Calculated properties

ωB97M-V//ωB97X-D3(BJ) run on OsF3 + F channel of gas-phase OsF4 dissociation (remark: not checked against measurements; a ground state's spin is unsure) finished: bond dissociation energy at 0 K = 4.20 eV
DFT-r2SCAN run on underdense amorphous InGaZnO4 of density 5.53 g/cm³, In atom (neighbours O at 2.03, 2.10, 2.13 and 2.18 Å; H at 1.94 Å; nearest metal In at 3.21 Å; 1.94 Å from the defect) at an O vacancy holding one H (charge -1; as H on metal; the missing O was bonded to 3 In and 1 Zn; nearest metals In at 1.7 Å, Zn at 2.0 Å, In at 2.5 Å, In at 2.7 Å and In at 2.8 Å) (remark: such values missed their lab check, which had only other elements; a learned potential made the glass; it may ionize in a larger cell; metals trap two of the electrons, and in HSE06 such forms are almost never as stable as charge +1) finished: quadrupole coupling C_Q of ¹¹⁵In = 214 MHz, field-gradient asymmetry η = 0.67
rev-vdW-DF2 run on Si0.5Ge0.5(100)-(2×1), with one H on each dimer atom, band of the Ge-H stretch of GeH bonded to Ge and two Si (one mode per cell) at the reacting site before the step Si-H* + HfCl4 → Si-HfCl3* + HCl, 1.2 nm² cell (remark: not checked against measurements; one random arrangement of the alloy) finished: infrared intensity (per cell, field normal to the surface) = 26 km/mol
transition-state theory on rev-vdW-DF2//r2SCAN+rVV10 run on OH-terminated amorphous HfO2 (6.7 OH nm⁻²), reaction O-H* + HfI4 → O-HfI3* + HI at a full inhibitor layer of aniline (bound by aniline + OH* → C6H6N* + H2O; 4.2 per nm²), less one molecule per cell,, surface cell area 1.19 nm², p = 10 Pa (remark: not checked against measurements; one patch of a glass that a learned potential made; with estimated vibrations) finished: log10 of the net rate per site in s⁻¹, ignoring competing reactions (150 °C) = -8.4, log10 of the net rate per site in s⁻¹, ignoring competing reactions (250 °C) = -7.2, log10 of the net rate per site in s⁻¹, ignoring competing reactions (350 °C) = -6.3
DFT-HSE06 run on an In vacancy with added H near the interface of amorphous HfO2 on amorphous In2O3, 3.0 Å into the amorphous In2O3 from interface 1 (remark: one site in one model; includes a wider rearrangement of the stack; a broken-symmetry spin state; its depth differs with its charge; this method missed its lab check) finished: transition level above valence band of amorphous In2O3 (+3/0) = 1.01 eV
r2SCAN-D4//ωB97X-D3(BJ) run on the gas-phase reaction HfI4 + Si(OCH3)(OSiH3)3 → Hf(CH3O)I3 + SiI(OSiH3)3, second reactant: a molecular model of a methoxy group; surface modeled: silica (remark: not checked against measurements; another of the model's groups binds in the highest saddle, which may lie too low) finished: activation enthalpy at 298 K (from separated reactants, singlet path) = 19.5 kJ/mol
r2SCAN+rVV10 run on wurtzite GaN with 6.25% Mg and 2.08% Mo on the cation sublattice, cell and ions relaxed to zero stress, single Ga44Mg3MoN48 SQS cell finished: mean Bader charge of Ga = 1.66 e, mean Bader charge of Mg = 1.70 e, mean Bader charge of Mo = 2.26 e, mean Bader charge of N = -1.68 e
DD-PBE0 + transition-state theory with r2SCAN prefactors run on an O vacancy in amorphous In-Ga-Zn oxide (In:Ga:Zn = 1:3:6), mean over sites (remark: a learned potential made the glass; not checked against measurements) finished: log10 of the lowest-barrier hop's rate per second (charge +2, the vacancy moves, at 100 °C) = 3.1, log10 of the lowest-barrier hop's rate per second (charge +2, the vacancy moves, at 250 °C) = 6.0, log10 of the lowest-barrier hop's rate per second (charge +2, the vacancy moves, at 400 °C) = 7.6
r2SCAN + a Boltzmann size-effect model run on L12 Al3Sc (#221), single-crystalline, specularity parameter p = 0, average over crystal orientations (remark: not checked against measurements; its bulk resistivity comes from a calculation that missed its lab check) finished: thin-film resistivity at 295 K (5 nm thick) = 17.6 μΩ cm, thin-film resistivity at 295 K (10 nm thick) = 12.3 μΩ cm, thin-film resistivity at 295 K (20 nm thick) = 9.27 μΩ cm, thin-film resistivity at 295 K (50 nm thick) = 7.32 μΩ cm
rev-vdW-DF2 run on CH2CHCH2 on Al/Ni-terminated NiAl(110) (remark: this method missed its lab check) finished: formation energy (against CH4(g) and H2(g)) = 2.89 eV
DFT-HSE06 run on Heusler Ni2ZrIn (Fm-3m), r2SCAN structure finished: ballistic conductance per area (across the (001) plane) = 0.595 ×10¹⁵ S/m², ballistic conductance per area (across the (110) plane) = 0.645 ×10¹⁵ S/m², ballistic conductance per area (across the (111) plane) = 0.682 ×10¹⁵ S/m²
ωB97M-V/SMD//B3LYP-D4 run on second intermediate in the aqueous cleavage of the Ga-O bond of Ga(OH)2(H2O)-OGa(OH)2(H2O) (a cluster model of Ga2O3) by oxalic acid, 3 further explicit waters, etchant at 1 mol/L, a path on which the metal first binds the new group; at this point: with the bond whole and a new group other than water on the metal finished: Ga-O Wiberg bond order (bond to the leaving group) = 0.44, intrinsic atomic orbital charge on the central Ga = 1.31 e, intrinsic atomic orbital charge on the leaving O = -0.82 e
DFT-HSE06 run on ordered Hf0.5Zr0.5O2 (#7), Co_Hf defect, M_tot = 4 μ_B at q = -1, M_tot = 3 μ_B at q = -2 (remark: such values missed their lab check) finished: relaxation energy (charge -1, from the geometry of charge -2) = 1.00 eV, Huang Rhys factor (charge -1, from the geometry of charge -2) = 22, effective phonon energy (charge -1, along the -1/-2 configuration coordinate) = 39 meV, relaxation energy (charge -2, from the geometry of charge -1) = 1.16 eV, Huang Rhys factor (charge -2, from the geometry of charge -1) = 26, effective phonon energy (charge -2, along the -1/-2 configuration coordinate) = 38 meV
LC-ωPBE-D3(BJ)/SMD//B3LYP-D4 run on the aqueous cleavage of the Ge-Si bond of Ge(SiH3)3-SiH3 (a cluster model of SiGe) by water, 3 further explicit waters, in pure water, direct path with no adduct (remark: this method missed its lab check; ωB97M-V's barriers for Ge and SiGe are far above those from measured etch rates) finished: Gibbs energy barrier at 25 °C (largest rise from the reactants or any minimum reached first) = 224.2 kJ/mol, log10 of the Eyring rate per bond in s⁻¹ (25 °C, in pure water) = -26.5
DFT-PBEsol run on polar orthorhombic (Pca21) HfO2 with Er on 6.25% of the cation sites and compensating vacancies on 1.56% of the O sites, (111) layer strained biaxially by -2%, random alloy modelled by a single Hf30Er2O63 SQS, no domain walls, long axis as 1 and polarization direction as 3, fluorite taken as the nonpolar reference (remark: not checked against measurements) finished: piezoelectric constant d33,f of a clamped film (along its normal) = -2.78 pm/V
RPBE on r2SCAN+rVV10 geometries run on a shorted capacitor of polar (Pca21) Hf0.5Zr0.5O2 (001) between Mo(110) electrodes, 8 cation planes thick, ordered alloy, bcc Mo strained to fit the film, abrupt single-domain model, polarization counted from cubic fluorite, with Y in place of all the outermost cations and 1/2 O removed for each outermost cation at its top interface, polarized toward the top interface (remark: not checked against measurements) finished: out-of-plane electric field in the film (negative if it opposes the polarization) = -3.1 MV/cm
optB88-vdW//rev-vdW-DF2 run on Zn(C2H5)2 adsorbed on Mo(110) precovered with 3.6 C2H5 per nm², 1.12 nm² cell (remark: the same calculation in rev-vdW-DF2 missed its lab check on clean surfaces; the layer rearranges into a higher form than its reference, and a lower one may exist; an adsorbed state may be short-lived) finished: adsorption energy (negative if bound) = -1.26 eV
ωB97M-V/SMD//B3LYP-D4 run on Si-N cleavage reaction in the SiN_x wet etch by aqueous HF (model cluster Si(OH)2F-NHSiH3), 3 added explicit waters, c(etchant) = 1 mol/L, along the associative path (remark: this method missed its lab check) finished: Gibbs energy of the reactant complex relative to the separated reactants (25 °C) = 20.0 kJ/mol, Gibbs energy of the first transition state relative to the separated reactants (Si-F forms and 2 H transfers, 25 °C) = 40.9 kJ/mol, Gibbs energy of the first intermediate relative to the separated reactants (adduct, 25 °C) = 18.0 kJ/mol, Gibbs energy of the second transition state relative to the separated reactants (H transfer, 25 °C) = 21.7 kJ/mol, Gibbs energy of the second intermediate relative to the separated reactants (adduct, 25 °C) = -16.7 kJ/mol, Gibbs energy of the third transition state relative to the separated reactants (Si-N breaks, 25 °C) = -7.2 kJ/mol
LAK on r2SCAN geometries run on amorphous In-Ga-Zn oxide (In:Ga:Zn = 2:1:1), O atom (bonded to 1 In, 1 Ga and 1 Zn; 3.44 Å from the defect) at an O vacancy holding two H (charge +2; as one H on metal and a hydroxyl; the missing O was bonded to 2 Ga and 1 Zn; nearest metals Ga at 1.8 Å, Ga at 1.9 Å, Zn at 2.1 Å, Ga at 2.5 Å and Ga at 3.7 Å) (remark: such values missed their lab check; a learned potential made the glass) finished: quadrupole coupling C_Q of ¹⁷O = 4.16 MHz
ωB97M-V//ωB97X-D3(BJ) run on gaseous ZnMe(OAc), name: (acetato)(methyl)zinc finished: C 2p share of the orbital emptied by vertical ionization = 64 %, O 2p share of the orbital emptied by vertical ionization = 18 %, Zn 4s share of the orbital emptied by vertical ionization = 7 %, share of the orbital emptied by vertical ionization that lies outside the free atoms' occupied shells = 5 %, root-mean-square radius of the orbital emptied by vertical ionization = 2.0 Å
DFT-PBEsol run on (301)[010] STGB in β-Sn (remark: the same calculation in r2SCAN missed its lab check; may depend on the cell's size; sensitive to the k-points) finished: grain boundary energy = 0.084 J/m²
HSE06+rVV10 on r2SCAN+rVV10 geometries run on single Zn atom on freestanding graphene with an alternating N/O-substituted divacancy of 4 rim atoms (remark: not checked against measurements; leaving the opening costs more) finished: barrier to pass through the sheet from its deepest site = 0.67 eV
r2SCAN-D4//ωB97X-D3(BJ) run on vapor-phase conversion of RhCl(PF3)2 into RhH(OH)Cl(PF3)2 via H2O oxidative addition (remark: the same calculation in ωB97M-V missed its lab check on transition metals' reaction enthalpies; a species has a lower, rearranged form) finished: reaction enthalpy at 298 K = -8.3 kJ/mol
ωB97M(2)//PBE0-D3(BJ) run on gaseous Fe(OAc)3 finished: energy of the quartet relative to the sextet = 57.3 kJ/mol, energy of the doublet relative to the sextet = 9.1 kJ/mol